DFT results

transition-state theory on rev-vdW-DF2//r2SCAN+rVV10 run on a-Si3N4 surface bearing 4.3 NH2 groups and 4.3 NH groups per nm², reaction Mo(CO)6 → Mo(CO)5* + CO at a full inhibitor layer of 2,2,6,6-tetramethyl-3,5-heptanedione (enol) (bound by Hthd + NH2* → C11H19O2* + NH3; 1.7 per nm²), 1.16 nm² cell, gas at 10 Pa (remark: not checked against measurements; from a constrained structure, not a true saddle; its edge-sharing tetrahedra may be unusually reactive; one patch of a glass that a learned potential made; the final products' energy is unknown; the slab has a lower form; with estimated vibrations) finished: common logarithm of the net per-site reaction rate in s⁻¹ at 150 °C, competition from other reactions ignored = -65.0, common logarithm of the net per-site reaction rate in s⁻¹ at 250 °C, competition from other reactions ignored = -52.7, common logarithm of the net per-site reaction rate in s⁻¹ at 350 °C, competition from other reactions ignored = -44.2
transition-state theory on ωB97M-V//r2SCAN+rVV10 run on amorphous SiO2 with 4.1 OH per 100 Å² of surface, reaction Mo(cht)(CO)3 → Mo(cht)(CO)2* + CO (Mo(cht)(CO)3 = tricarbonyl(cycloheptatriene)molybdenum) at a full inhibitor layer of (dimethylamino)trimethylsilane (bound by SiMe3(NMe2) + H* → SiC3H9* + C2H7N; 2.8 per nm²), 1.45 nm² cell, gas at 10 Pa (remark: not checked against measurements; a spectator ligand has slipped on or left its metal; from a constrained structure, not a true saddle; one patch of a glass that a learned potential made; the slab has a lower form; with estimated vibrations) finished: common logarithm of the net per-site reaction rate in s⁻¹ at 150 °C, competition from other reactions ignored = -26.9, common logarithm of the net per-site reaction rate in s⁻¹ at 250 °C, competition from other reactions ignored = -22.0, common logarithm of the net per-site reaction rate in s⁻¹ at 350 °C, competition from other reactions ignored = -18.6
transition-state theory on optB88-vdW//r2SCAN+rVV10 run on bare W(110), reaction Mo(PhEt)2 → C16H19Mo* + H* (by C-H scission; Mo(PhEt)2 = bis(ethylbenzene)molybdenum) at a full inhibitor layer of butanal (bound by butanal → C4H7O* + ½ H2; 4.0 per nm²), less one molecule per cell,, 1.48 nm² cell, gas at 10 Pa (remark: not checked against measurements; assumes that the H is carried off; with estimated vibrations) finished: common logarithm of the net per-site reaction rate in s⁻¹ at 150 °C, competition from other reactions ignored = 4.2, common logarithm of the net per-site reaction rate in s⁻¹ at 250 °C, competition from other reactions ignored = 4.0, common logarithm of the net per-site reaction rate in s⁻¹ at 350 °C, competition from other reactions ignored = 3.3
transition-state theory on optB88-vdW//r2SCAN+rVV10 run on clean TiN(100), reaction SiMe3(NEt2) → SiMe3* + NEt2* (SiMe3(NEt2) = (diethylamino)trimethylsilane), 1.16 nm² cell, gas at 10 Pa (remark: r2SCAN+rVV10 missed its lab check on sticking probabilities; the product can fall back, so it assumes a further step that takes 1 s; with estimated vibrations) finished: common logarithm of the net per-site reaction rate in s⁻¹ at 150 °C, competition from other reactions ignored = -11.7, common logarithm of the net per-site reaction rate in s⁻¹ at 250 °C, competition from other reactions ignored = -12.2, common logarithm of the net per-site reaction rate in s⁻¹ at 350 °C, competition from other reactions ignored = -12.6, common logarithm of the net per-site reaction rate in s⁻¹ at 450 °C, competition from other reactions ignored = -12.8
transition-state theory on optB88-vdW//r2SCAN+rVV10 run on amorphous Al2O3 with 7.2 OH per 100 Å² of surface, reaction C4H4N* + H2 → pyrrole + H* at a full inhibitor layer of pyrrole (bound by pyrrole + OH* → C4H4N* + H2O; 2.7 per nm²), 1.11 nm² cell, gas at 10 Pa (remark: r2SCAN+rVV10 missed its lab check on layers' densities and losses; a higher saddle may lie on the way; one patch of a glass that a learned potential made; the slab has a lower form) finished: common logarithm of the net per-site reaction rate in s⁻¹ at 150 °C, competition from other reactions ignored = -18.9, common logarithm of the net per-site reaction rate in s⁻¹ at 250 °C, competition from other reactions ignored = -14.8, common logarithm of the net per-site reaction rate in s⁻¹ at 350 °C, competition from other reactions ignored = -12.1, common logarithm of the net per-site reaction rate in s⁻¹ at 450 °C, competition from other reactions ignored = -10.1
transition-state theory on optB88-vdW//r2SCAN+rVV10 run on clean (0001) facet of Ru, reaction HfCl4 → HfCl3* + Cl* at a full inhibitor layer of N,N-dimethylaniline (bound by PhNMe2 → C8H10N* + ½ H2; 1.9 per nm²), 1.57 nm² cell, gas at 10 Pa (remark: not checked against measurements; from a constrained structure, not a true saddle; the inhibitors move aside, over an unknown barrier; the product can fall back, so it assumes a further step that takes 1 s; the top may be a constrained point on the way into the layer; with estimated vibrations) finished: common logarithm of the net per-site reaction rate in s⁻¹ at 150 °C, competition from other reactions ignored = -13.1, common logarithm of the net per-site reaction rate in s⁻¹ at 250 °C, competition from other reactions ignored = -13.2, common logarithm of the net per-site reaction rate in s⁻¹ at 350 °C, competition from other reactions ignored = -13.1
transition-state theory on optB88-vdW//r2SCAN+rVV10 run on amorphous HfO2 with 6.7 OH per 100 Å² of surface, reaction Hf(NMe2)4 → HfC8H24N4(H)* (in which the surface's O-H bond parts, with what it took from the surface in brackets; Hf(NMe2)4 = tetrakis(dimethylamido)hafnium) at a full inhibitor layer of (dimethylamino)trimethylsilane (bound by SiMe3(NMe2) + H* → SiC3H9* + C2H7N; 2.5 per nm²), 1.19 nm² cell, gas at 10 Pa (remark: not checked against measurements; a product has no bond to the surface, and might desorb; one patch of a glass that a learned potential made; the product can fall back, so it assumes a further step that takes 1 s; with estimated vibrations) finished: common logarithm of the net per-site reaction rate in s⁻¹ at 150 °C, competition from other reactions ignored = -10.0, common logarithm of the net per-site reaction rate in s⁻¹ at 250 °C, competition from other reactions ignored = -12.1, common logarithm of the net per-site reaction rate in s⁻¹ at 350 °C, competition from other reactions ignored = -13.5